Computed values

## rhombohedral ordered InGa0.5Al0.5S3 (space group R3, #146)
GGA-PBEsol results
hole mass (harmonic mean over directions): 0.639 m_e

## hexagonal As3NSi3 (space group P6_3/m, #176)
GGA-PBEsol results
remark: doubtful: the gap is so narrow that the bands may be inverted
hole mass (harmonic mean over directions): 0.282 m_e

## orthorhombic F4PbZn (space group Cmc2_1, #36)
r2SCAN+rVV10 results
remark: doubtful
hole mass (harmonic mean over directions): 2.149 m_e

## Ga5AlP5As (space group Cm), +1% biaxial strain in the (001) plane
r²SCAN results
hole mass (harmonic mean over directions): 0.256 m_e

## PbTi2SnO6 (space group P4/mmm), at 4.5 GPa
r²SCAN results
hole mass (harmonic mean over directions): 0.416 m_e

## trigonal Ba2CaO9Ti3 (space group P-3m1, #164), on the lattice of Ba2SrTi3O9
r2SCAN+rVV10 results
hole mass (harmonic mean over directions): 1.179 m_e

## trigonal BGaInN3 (space group P3m1, #156)
GGA-PBE results
hole mass (harmonic mean over directions): 0.389 m_e

## orthorhombic AlAuO6Ti2 (space group Pmm2, #25), at 5 GPa
LDA+U results
remark: doubtful
hole mass (harmonic mean over directions): 2.897 m_e

## cubic perovskite barium titanate, +1% biaxial strain in the (001) plane
PBEsol+U results
remark: doubtful
hole mass (harmonic mean over directions): 1.091 m_e

## tetragonal O6Pb2SnZr (space group P4mm, #99)
mBJ results
hole mass (harmonic mean over directions): 0.762 m_e

## monoclinic Au7LiO4 (space group C2/m, #12)
GGA-PBE results
hole mass (harmonic mean over directions): 0.253 m_e

## Y6ScInN8 (space group P2/m), -0.5% biaxial strain in the (001) plane
GGA-PBE results
hole mass (harmonic mean over directions): 0.459 m_e
energy relative to the unstrained cell: 0.890 meV/atom
mean in-plane stress, positive in tension: -1.878 GPa

## LaScO3 (space group P3m1)
rSCAN results
hole mass (harmonic mean over directions): 1.891 m_e

## rhombohedral ordered In0.25Ga0.75P (space group R3m, #160), +3% biaxial strain in the (0001) plane, other dimensions held
GGA-PBEsol results
hole mass (harmonic mean over directions): 0.183 m_e
energy relative to the unstrained cell: 20.82 meV/atom
mean in-plane stress, positive in tension: 4.995 GPa

## tetragonal ordered Ga0.8Al0.2As (space group I-4m2, #119)
DFT-LDA results
hole mass (harmonic mean over directions): 0.104 m_e
shear modulus (Hill average): 45.26 GPa
Young's modulus (Hill average): 112.7 GPa
Poisson's ratio (Hill average): 0.245
Vickers hardness (empirical estimate): 6.834 GPa

## O-form phosphorus pentoxide
GGA-PBE results
hole mass (harmonic mean over directions): 4.381 m_e